According to MS2, the (1 0 0) facet of rutile lead dioxide (12.5 Å thick film) has an ionization potential (IP) of 7.7 eV.